Relaxed structures from a DFT study of the etch step *AsH2 + *AsH → *As + AsH3(g) (AsH3 forming from AsH2 and a neighbouring AsH; once the site has reacted with 3 HBr) on bare In0.5Ga0.5As(110)

They can include metastable forms, forms that only their symmetry keeps from distorting, and reference structures, such as a clean host or a free molecule. Many lattices were held, and may come from another functional. Learned potentials proposed many of the starting structures, and made any amorphous part.

A slab (30 As, 1 Br, 15 Ga, 1 H and 15 In atoms), relaxed in r2SCAN+rVV10 with the first 24 atoms held:
62
Lattice="10.1604 0 0 -0.0606 14.3474 0 0 0 22.5" pbc="T T F"
As 9.29 2.441 6
As 2.495 7.223 6.001
As 5.863 12.005 6.002
As 2.868 0.101 6.187
As 6.235 4.884 6.186
As 9.6 9.665 6.185
In 0.324 0.246 6.726
In 3.692 5.027 6.726
In 7.057 9.808 6.729
Ga 7.025 2.679 6.833
Ga 0.23 7.46 6.834
Ga 3.598 12.243 6.835
As 5.894 1.146 8.337
In 0.028 3.471 8.277
As 9.26 5.927 8.338
In 3.393 8.253 8.278
As 2.467 10.711 8.339
In 6.761 13.036 8.279
Ga 3.418 1.101 8.382
Ga 6.785 5.884 8.382
Ga -0.008 10.668 8.379
As 2.648 3.445 8.492
As 6.013 8.226 8.495
As 9.381 13.01 8.493
As 9.309 9.535 10.425
As 2.494 14.319 10.435
In 6.837 2.329 10.477
As 9.464 2.264 10.523
Ga 3.444 4.699 10.494
As 5.929 4.781 10.453
In 0.06 7.074 10.501
As 2.685 7.06 10.539
Ga 6.831 9.447 10.499
As 6.055 11.824 10.54
In 3.427 11.857 10.495
Ga 0.016 14.25 10.481
As 9.27 13.02 12.439
As 2.559 3.547 12.524
Ga 0.101 3.571 12.472
As 5.919 8.297 12.495
As 6.034 0.989 12.6
Ga 3.447 8.22 12.619
As 2.636 10.568 12.633
Ga 6.8 12.985 12.62
In 3.407 1.065 12.684
In 6.862 5.845 12.707
As 9.48 5.871 12.68
In -0.002 10.528 12.73
Ga 6.879 2.621 14.147
Ga 3.729 12.108 14.145
In 3.653 5.106 14.317
In 7.073 9.771 14.302
In 0.356 14.331 14.257
As 9.31 2.306 14.414
Ga 0.271 7.177 14.594
As 2.721 7.449 14.813
As 6.061 12.136 14.807
As 6.137 4.695 15.029
As 9.527 9.444 15.03
As 2.798 14.196 15.013
H 9.736 3.17 15.579
Br 9.847 5.808 16.459

A slab (30 As, 2 Br, 15 Ga, 2 H and 15 In atoms), relaxed in r2SCAN+rVV10 with the first 24 atoms held:
64
Lattice="10.1604 0 0 -0.0606 14.3474 0 0 0 22.5" pbc="T T F"
As 9.29 2.441 6
As 2.495 7.223 6.001
As 5.863 12.005 6.002
As 2.868 0.101 6.187
As 6.235 4.884 6.186
As 9.6 9.665 6.185
In 0.324 0.246 6.726
In 3.692 5.027 6.726
In 7.057 9.808 6.729
Ga 7.025 2.679 6.833
Ga 0.23 7.46 6.834
Ga 3.598 12.243 6.835
As 5.894 1.146 8.337
In 0.028 3.471 8.277
As 9.26 5.927 8.338
In 3.393 8.253 8.278
As 2.467 10.711 8.339
In 6.761 13.036 8.279
Ga 3.418 1.101 8.382
Ga 6.785 5.884 8.382
Ga -0.008 10.668 8.379
As 2.648 3.445 8.492
As 6.013 8.226 8.495
As 9.381 13.01 8.493
As 5.94 4.739 10.392
As 9.272 9.546 10.416
As 2.472 14.302 10.425
As 9.445 2.267 10.543
Ga 3.473 4.685 10.463
As 2.688 7.03 10.519
In 0.069 7.104 10.468
Ga 6.782 9.49 10.496
In 3.43 11.854 10.489
Ga 0 14.255 10.495
In 6.793 2.272 10.577
As 6.052 11.884 10.583
Ga 0.278 3.609 12.376
As 5.906 8.227 12.434
As 2.7 3.566 12.48
As 9.184 13.062 12.473
In 6.822 5.753 12.639
As 9.459 5.832 12.62
Ga 3.439 8.165 12.595
As 2.618 10.496 12.577
In 3.406 1.006 12.674
In -0.018 10.597 12.678
Ga 6.688 13.053 12.738
As 6.021 1.097 12.813
Ga 0.358 7.396 14.149
Ga 3.735 11.953 14.129
In 7.031 9.713 14.214
In 0.436 14.181 14.29
As 9.913 2.385 14.463
In 3.649 5.029 14.485
As 2.67 7.417 14.82
Ga 5.903 2.495 14.929
H 8.478 2.581 14.856
As 6.03 12.01 14.87
As 6.215 4.886 14.997
As 9.495 9.425 14.97
As 2.86 14.022 14.997
H 0.415 3.086 15.617
Br 3.485 2.849 16.119
Br 6.796 1.128 16.605

A slab (30 As, 2 Br, 15 Ga, 2 H and 15 In atoms), relaxed in r2SCAN+rVV10 with the first 24 atoms held:
64
Lattice="10.1604 0 0 -0.0606 14.3474 0 0 0 22.5" pbc="T T F"
As 9.29 2.441 6
As 2.495 7.223 6.001
As 5.863 12.005 6.002
As 2.868 0.101 6.187
As 6.235 4.884 6.186
As 9.6 9.665 6.185
In 0.324 0.246 6.726
In 3.692 5.027 6.726
In 7.057 9.808 6.729
Ga 7.025 2.679 6.833
Ga 0.23 7.46 6.834
Ga 3.598 12.243 6.835
As 5.894 1.146 8.337
In 0.028 3.471 8.277
As 9.26 5.927 8.338
In 3.393 8.253 8.278
As 2.467 10.711 8.339
In 6.761 13.036 8.279
Ga 3.418 1.101 8.382
Ga 6.785 5.884 8.382
Ga -0.008 10.668 8.379
As 2.648 3.445 8.492
As 6.013 8.226 8.495
As 9.381 13.01 8.493
As 5.93 4.771 10.444
As 9.294 9.499 10.385
As 2.496 14.319 10.446
In 6.816 2.312 10.506
As 9.452 2.271 10.528
Ga 3.45 4.686 10.504
In 0.059 7.043 10.511
As 2.682 7.052 10.537
Ga 6.81 9.456 10.5
In 3.432 11.858 10.493
Ga 0.024 14.279 10.462
As 6.06 11.84 10.554
As 9.184 12.991 12.354
Ga 0.136 3.576 12.454
As 5.912 8.267 12.462
As 2.577 3.548 12.554
Ga 3.44 8.223 12.612
As 2.636 10.587 12.638
As 6.062 1.044 12.658
In 3.45 1.068 12.682
In 6.812 5.792 12.731
As 9.446 5.858 12.684
In -0.025 10.477 12.665
Ga 6.693 13.02 12.67
In 0.652 13.695 14.13
Ga 3.819 12.046 14.177
In 7.075 9.721 14.259
As 9.167 2.575 14.445
In 3.646 5.138 14.357
Ga 6.634 2.435 14.62
Ga 0.262 7.187 14.573
H 9.705 1.19 14.821
As 2.696 7.479 14.803
As 6.117 12.07 14.862
As 6.102 4.752 15.045
As 9.53 9.462 14.992
As 2.915 14.161 15.069
H 9.707 3.314 15.645
Br 6.271 1.151 16.544
Br 9.823 5.908 16.489

A slab (30 As, 2 Br, 15 Ga, 2 H and 15 In atoms), relaxed in r2SCAN+rVV10 with the first 24 atoms held:
64
Lattice="10.1604 0 0 -0.0606 14.3474 0 0 0 22.5" pbc="T T F"
As 9.29 2.441 6
As 2.495 7.223 6.001
As 5.863 12.005 6.002
As 2.868 0.101 6.187
As 6.235 4.884 6.186
As 9.6 9.665 6.185
In 0.324 0.246 6.726
In 3.692 5.027 6.726
In 7.057 9.808 6.729
Ga 7.025 2.679 6.833
Ga 0.23 7.46 6.834
Ga 3.598 12.243 6.835
As 5.894 1.146 8.337
In 0.028 3.471 8.277
As 9.26 5.927 8.338
In 3.393 8.253 8.278
As 2.467 10.711 8.339
In 6.761 13.036 8.279
Ga 3.418 1.101 8.382
Ga 6.785 5.884 8.382
Ga -0.008 10.668 8.379
As 2.648 3.445 8.492
As 6.013 8.226 8.495
As 9.381 13.01 8.493
As 5.935 4.759 10.413
As 9.291 9.538 10.421
As 2.48 14.298 10.42
In 6.83 2.31 10.51
As 9.467 2.272 10.548
Ga 3.463 4.705 10.465
In 0.041 7.075 10.505
As 2.669 7.052 10.53
Ga 6.806 9.463 10.498
In 3.435 11.848 10.497
Ga 0.013 14.255 10.489
As 6.065 11.846 10.559
Ga 0.256 3.628 12.407
As 2.671 3.593 12.479
As 5.899 8.237 12.453
As 9.25 13.063 12.481
As 5.986 0.995 12.61
Ga 3.436 8.194 12.61
As 2.649 10.552 12.628
In 3.355 1.053 12.662
In 6.725 5.744 12.726
As 9.394 5.83 12.679
In 0.013 10.587 12.685
Ga 6.759 13.001 12.675
H 8.246 2.024 13.966
Ga 3.769 12.066 14.149
Ga 0.378 7.401 14.165
In 7.042 9.725 14.219
In 0.47 14.19 14.341
As 9.683 2.309 14.391
Ga 6.197 2.396 14.598
In 3.446 4.911 14.639
As 2.695 7.413 14.807
As 6.086 12.054 14.839
As 6.064 4.72 15.037
As 9.504 9.432 14.976
As 2.903 14.158 15.039
H 9.402 3.054 15.66
Br 2.226 3.383 16.32
Br 6.466 1.116 16.512

A slab (30 As, 3 Br, 15 Ga, 3 H and 15 In atoms), relaxed in r2SCAN+rVV10 with the first 24 atoms held:
66
Lattice="10.1604 0 0 -0.0606 14.3474 0 0 0 22.5" pbc="T T F"
As 9.29 2.441 6
As 2.495 7.223 6.001
As 5.863 12.005 6.002
As 2.868 0.101 6.187
As 6.235 4.884 6.186
As 9.6 9.665 6.185
In 0.324 0.246 6.726
In 3.692 5.027 6.726
In 7.057 9.808 6.729
Ga 7.025 2.679 6.833
Ga 0.23 7.46 6.834
Ga 3.598 12.243 6.835
As 5.894 1.146 8.337
In 0.028 3.471 8.277
As 9.26 5.927 8.338
In 3.393 8.253 8.278
As 2.467 10.711 8.339
In 6.761 13.036 8.279
Ga 3.418 1.101 8.382
Ga 6.785 5.884 8.382
Ga -0.008 10.668 8.379
As 2.648 3.445 8.492
As 6.013 8.226 8.495
As 9.381 13.01 8.493
Ga 3.464 4.715 10.449
As 5.936 4.759 10.412
As 9.296 9.548 10.436
As 2.46 14.274 10.384
In 6.84 2.311 10.511
As 9.472 2.262 10.545
As 2.665 7.047 10.519
In 0.035 7.076 10.51
Ga 6.809 9.462 10.5
In 3.442 11.837 10.492
Ga -0.009 14.237 10.527
As 6.064 11.843 10.561
Ga 0.25 3.595 12.415
In 3.382 1.129 12.52
As 2.665 3.634 12.471
As 5.905 8.257 12.471
As 5.997 0.996 12.609
Ga 3.436 8.151 12.605
As 2.62 10.498 12.59
As 9.26 13.113 12.56
In 6.732 5.762 12.715
As 9.396 5.804 12.675
In -0.024 10.62 12.717
Ga 6.777 12.99 12.668
H 8.225 2.16 14.029
Ga 3.844 11.878 14.121
Ga 0.366 7.381 14.16
In 7.06 9.727 14.26
As 9.687 2.337 14.458
Ga 6.168 2.416 14.585
As 2.606 13.935 14.567
In 3.473 4.903 14.653
As 2.685 7.394 14.811
In -0.006 14.093 14.828
As 6.094 12.069 14.88
As 6.086 4.743 15.029
As 9.522 9.414 14.999
H 3.365 0.219 15.743
H 9.406 3.197 15.656
Br 2.316 3.236 16.258
Br 6.177 1.123 16.501
Br 9.314 13.03 16.905

A slab (30 As, 3 Br, 15 Ga, 3 H and 15 In atoms), relaxed in r2SCAN+rVV10 with the first 24 atoms held:
66
Lattice="10.1604 0 0 -0.0606 14.3474 0 0 0 22.5" pbc="T T F"
As 9.29 2.441 6
As 2.495 7.223 6.001
As 5.863 12.005 6.002
As 2.868 0.101 6.187
As 6.235 4.884 6.186
As 9.6 9.665 6.185
In 0.324 0.246 6.726
In 3.692 5.027 6.726
In 7.057 9.808 6.729
Ga 7.025 2.679 6.833
Ga 0.23 7.46 6.834
Ga 3.598 12.243 6.835
As 5.894 1.146 8.337
In 0.028 3.471 8.277
As 9.26 5.927 8.338
In 3.393 8.253 8.278
As 2.467 10.711 8.339
In 6.761 13.036 8.279
Ga 3.418 1.101 8.382
Ga 6.785 5.884 8.382
Ga -0.008 10.668 8.379
As 2.648 3.445 8.492
As 6.013 8.226 8.495
As 9.381 13.01 8.493
Ga 3.467 4.718 10.443
As 5.937 4.767 10.418
As 9.299 9.556 10.448
As 2.461 14.291 10.378
In 6.841 2.318 10.504
As 2.665 7.044 10.512
In 0.034 7.081 10.51
Ga 6.81 9.452 10.502
In 3.43 11.844 10.496
Ga -0.014 14.239 10.538
As 9.475 2.268 10.553
As 6.048 11.827 10.55
Ga 0.255 3.602 12.421
In 3.416 1.182 12.491
As 2.668 3.665 12.478
As 5.912 8.25 12.474
As 6.018 0.991 12.6
Ga 3.442 8.137 12.595
As 2.639 10.47 12.593
As 9.221 13.124 12.585
In 6.737 5.757 12.728
As 9.401 5.811 12.679
In -0.014 10.637 12.729
Ga 6.754 12.965 12.654
H 1.861 13.231 13.175
H 8.213 2.204 14.06
Ga 3.883 11.831 14.149
Ga 0.376 7.381 14.166
In 7.075 9.717 14.263
As 2.512 13.872 14.399
As 9.678 2.376 14.488
Ga 6.139 2.403 14.583
In 3.474 4.906 14.678
As 2.698 7.399 14.808
As 6.124 12.062 14.894
In 10.065 14.126 14.888
As 6.089 4.728 15.04
As 9.536 9.414 15.006
H 9.405 3.244 15.683
Br 2.302 3.227 16.253
Br 6.008 1.074 16.462
Br 9.287 13.071 16.989

A slab (30 As, 3 Br, 15 Ga, 3 H and 15 In atoms), relaxed in r2SCAN+rVV10 with the first 24 atoms held:
66
Lattice="10.1604 0 0 -0.0606 14.3474 0 0 0 22.5" pbc="T T F"
As 9.29 2.441 6
As 2.495 7.223 6.001
As 5.863 12.005 6.002
As 2.868 0.101 6.187
As 6.235 4.884 6.186
As 9.6 9.665 6.185
In 0.324 0.246 6.726
In 3.692 5.027 6.726
In 7.057 9.808 6.729
Ga 7.025 2.679 6.833
Ga 0.23 7.46 6.834
Ga 3.598 12.243 6.835
As 5.894 1.146 8.337
In 0.028 3.471 8.277
As 9.26 5.927 8.338
In 3.393 8.253 8.278
As 2.467 10.711 8.339
In 6.761 13.036 8.279
Ga 3.418 1.101 8.382
Ga 6.785 5.884 8.382
Ga -0.008 10.668 8.379
As 2.648 3.445 8.492
As 6.013 8.226 8.495
As 9.381 13.01 8.493
As 5.932 4.764 10.413
As 9.276 9.521 10.399
As 2.476 14.296 10.404
In 6.806 2.308 10.525
Ga 3.463 4.696 10.473
As 2.677 7.048 10.533
In 0.052 7.07 10.502
Ga 6.789 9.47 10.497
In 3.44 11.85 10.493
Ga 0.019 14.243 10.503
As 9.449 2.259 10.553
As 6.066 11.854 10.566
Ga 0.305 3.65 12.323
As 2.699 3.565 12.502
As 5.91 8.268 12.469
As 9.236 13.13 12.508
As 5.96 0.992 12.616
Ga 3.441 8.224 12.596
In -0.02 10.614 12.621
As 2.63 10.57 12.62
In 3.302 0.986 12.68
In 6.715 5.767 12.715
As 9.394 5.822 12.681
Ga 6.757 12.998 12.699
Ga 0.386 7.419 14.148
Ga 3.777 12.073 14.148
In 7.056 9.772 14.241
H 8.304 1.962 14.274
Ga 6.083 2.402 14.592
As 9.626 2.657 14.595
In 3.444 4.963 14.637
In 0.404 13.457 14.705
As 2.701 7.453 14.791
As 9.532 9.46 14.943
As 6.072 12.083 14.875
As 6.06 4.735 15.021
As 2.838 14.14 15.021
H 0.03 1.559 15.461
H 9.122 3.585 15.661
Br 2.144 3.56 16.367
Br 6.103 1.18 16.544
Br 9.202 13.044 16.749

A slab (29 As, 3 Br, 15 Ga and 15 In atoms), relaxed in r2SCAN+rVV10 with the first 24 atoms held:
62
Lattice="10.1604 0 0 -0.0606 14.3474 0 0 0 22.5" pbc="T T F"
As 9.29 2.441 6
As 2.495 7.223 6.001
As 5.863 12.005 6.002
As 2.868 0.101 6.187
As 6.235 4.884 6.186
As 9.6 9.665 6.185
In 0.324 0.246 6.726
In 3.692 5.027 6.726
In 7.057 9.808 6.729
Ga 7.025 2.679 6.833
Ga 0.23 7.46 6.834
Ga 3.598 12.243 6.835
As 5.894 1.146 8.337
In 0.028 3.471 8.277
As 9.26 5.927 8.338
In 3.393 8.253 8.278
As 2.467 10.711 8.339
In 6.761 13.036 8.279
Ga 3.418 1.101 8.382
Ga 6.785 5.884 8.382
Ga -0.008 10.668 8.379
As 2.648 3.445 8.492
As 6.013 8.226 8.495
As 9.381 13.01 8.493
As 5.92 4.769 10.424
As 9.29 9.538 10.43
As 2.489 14.305 10.415
As 9.455 2.239 10.509
In 6.825 2.318 10.5
Ga 3.441 4.696 10.486
In 0.046 7.077 10.5
As 2.674 7.058 10.545
Ga 6.803 9.484 10.491
In 3.438 11.851 10.496
Ga 0.019 14.223 10.505
As 6.063 11.859 10.563
Ga 0.179 3.535 12.391
As 2.608 3.498 12.502
As 5.913 8.301 12.478
As 9.265 13.111 12.495
As 6.053 1.019 12.608
Ga 3.444 8.264 12.595
In 3.413 0.978 12.678
In 6.768 5.819 12.688
As 9.411 5.783 12.664
In -0.006 10.63 12.681
As 2.633 10.601 12.652
Ga 6.797 13.014 12.677
Ga 0.332 7.397 14.14
Ga 3.753 12.151 14.167
In 3.649 5.093 14.279
In 7.049 9.812 14.26
Br 9.497 2.376 14.466
Ga 6.428 2.41 14.555
In 0.295 13.977 14.633
As 2.666 7.423 14.794
As 6.07 12.138 14.863
As 6.119 4.749 15.008
As 9.52 9.437 14.974
As 2.829 14.233 15.006
Br 6.358 1.245 16.537
Br 9.262 13.097 16.649

A slab (29 As, 3 Br, 15 Ga and 15 In atoms), relaxed in r2SCAN+rVV10 with the first 24 atoms held:
62
Lattice="10.1604 0 0 -0.0606 14.3474 0 0 0 22.5" pbc="T T F"
As 9.29 2.441 6
As 2.495 7.223 6.001
As 5.863 12.005 6.002
As 2.868 0.101 6.187
As 6.235 4.884 6.186
As 9.6 9.665 6.185
In 0.324 0.246 6.726
In 3.692 5.027 6.726
In 7.057 9.808 6.729
Ga 7.025 2.679 6.833
Ga 0.23 7.46 6.834
Ga 3.598 12.243 6.835
As 5.894 1.146 8.337
In 0.028 3.471 8.277
As 9.26 5.927 8.338
In 3.393 8.253 8.278
As 2.467 10.711 8.339
In 6.761 13.036 8.279
Ga 3.418 1.101 8.382
Ga 6.785 5.884 8.382
Ga -0.008 10.668 8.379
As 2.648 3.445 8.492
As 6.013 8.226 8.495
As 9.381 13.01 8.493
As 5.925 4.767 10.419
As 9.285 9.534 10.424
As 2.492 14.313 10.435
In 6.817 2.319 10.506
As 9.452 2.256 10.515
Ga 3.45 4.702 10.487
In 0.042 7.069 10.513
As 2.668 7.056 10.533
Ga 6.798 9.464 10.502
In 3.427 11.852 10.5
Ga 0.019 14.248 10.481
As 6.055 11.847 10.557
Ga 0.253 3.611 12.328
As 2.661 3.607 12.533
As 5.893 8.24 12.454
As 9.202 13.057 12.451
As 6.048 1.037 12.638
Ga 3.429 8.191 12.622
As 2.634 10.562 12.635
In 3.422 1.097 12.657
In 6.733 5.749 12.729
As 9.401 5.803 12.685
In 0.001 10.584 12.69
Ga 6.707 13.017 12.676
Ga 0.382 7.37 14.194
In 7.017 9.746 14.222
Ga 3.71 12.115 14.157
In 0.468 14.256 14.198
Br 9.526 2.379 14.408
Ga 6.418 2.421 14.618
In 3.496 4.896 14.72
As 2.705 7.405 14.817
As 6.035 12.078 14.846
As 6.127 4.739 15.045
As 9.486 9.419 14.971
As 2.861 14.247 15.034
Br 6.596 1.099 16.505
Br 2.404 3.447 16.501

A slab (29 As, 3 Br, 15 Ga and 15 In atoms), relaxed in r2SCAN+rVV10 with the first 24 atoms held:
62
Lattice="10.1604 0 0 -0.0606 14.3474 0 0 0 22.5" pbc="T T F"
As 9.29 2.441 6
As 2.495 7.223 6.001
As 5.863 12.005 6.002
As 2.868 0.101 6.187
As 6.235 4.884 6.186
As 9.6 9.665 6.185
In 0.324 0.246 6.726
In 3.692 5.027 6.726
In 7.057 9.808 6.729
Ga 7.025 2.679 6.833
Ga 0.23 7.46 6.834
Ga 3.598 12.243 6.835
As 5.894 1.146 8.337
In 0.028 3.471 8.277
As 9.26 5.927 8.338
In 3.393 8.253 8.278
As 2.467 10.711 8.339
In 6.761 13.036 8.279
Ga 3.418 1.101 8.382
Ga 6.785 5.884 8.382
Ga -0.008 10.668 8.379
As 2.648 3.445 8.492
As 6.013 8.226 8.495
As 9.381 13.01 8.493
As 5.926 4.778 10.415
As 9.279 9.543 10.431
As 2.502 14.291 10.408
As 9.426 2.224 10.527
In 6.782 2.322 10.518
Ga 3.459 4.719 10.454
In 0.022 7.075 10.521
As 2.657 7.061 10.536
Ga 6.79 9.474 10.503
In 3.446 11.836 10.502
Ga 0.048 14.212 10.513
As 6.074 11.861 10.571
Ga 0.333 3.742 12.08
As 2.68 3.565 12.467
As 5.901 8.272 12.472
As 9.269 13.153 12.54
As 6.023 1.02 12.634
Ga 3.435 8.216 12.613
As 2.635 10.573 12.642
In 3.359 1.006 12.666
In 6.66 5.759 12.744
As 9.357 5.775 12.71
In -0.009 10.631 12.679
Ga 6.785 13.012 12.702
Ga 0.38 7.389 14.152
In 7.049 9.773 14.248
Ga 3.774 12.107 14.151
Ga 6.187 2.419 14.612
In 3.358 4.899 14.665
In 0.423 13.674 14.725
As 2.689 7.418 14.798
As 6.078 12.095 14.87
As 9.516 9.419 14.96
As 2.896 14.21 15.015
As 5.994 4.736 15.05
Br 1.884 3.421 16.15
Br 6.418 1.166 16.515
Br 9.29 12.968 16.723
